Calculated properties

crystal & space group & case & method & remark & isotropic ⁹¹Zr HFCC [MHz] \\
\hline
baddeleyite (zirconium oxide) & - & N-Sr pair (N$_\text{O}$–Sr$_\text{Zr}$), charge +2, spin 1/2, on the O site with 3 Zr at a mean 2.09 Å, about C1 symmetry, nucleus: Zr with 7 O at 2.01 to 2.35 Å, 3.15 Å from the atom with the most spin & DD-PBE0 on HSE06 geometries & the isotropic part is numerically unsure by about 3 MHz; the isotropic part lacks core polarization & -14.1 \\
HfZrO$_{4}$ (hafnium zirconate) & Pc, No. 7 & La-Sr pair (La$_\text{Zr}$–Sr$_\text{Hf}$), polar orthorhombic phase, Hf and Zr in alternate (001) planes, charge 0, spin 1/2, about C1 symmetry, nucleus: Zr with 7 O at 2.11 to 2.19 Å, 2.14 Å from the atom with the most spin & r2SCAN on HSE06 geometries & the defect's images may have set the spin's place; the isotropic part is numerically unsure by about 3 MHz; the isotropic part lacks core polarization; in a test radical the isotropic part was over 25% off the all-electron value & 8.60 \\
monoclinic hafnium dioxide & P2$_{1}$/c, No. 14 & Sn-Zr pair (Sn$_\text{Hf}$–Zr$_\text{Hf}$), charge -1, spin 1/2, about C1 symmetry, nucleus: Zr with 7 O at 2.02 to 2.27 Å, part of the defect, 3.87 Å from the atom with the most spin & HSE06 hybrid DFT & this charge is never the stable one; the isotropic part is numerically unsure by about 3 MHz; the isotropic part lacks core polarization & -1.31 \\
zircon (ZrSiO$_{4}$) & - & N-N pair (N$_\text{O}$–N$_\text{O}$), charge -1, spin 1/2, about C1 symmetry, nucleus: Zr with 7 O at 2.13 to 2.30 Å and 1 N at 2.16 Å, 2.16 Å from the atom with the most spin & PBEsol on HSE06 geometries & this charge is never the stable one; the isotropic part is numerically unsure by about 3 MHz; the isotropic part lacks core polarization & 10.6 \\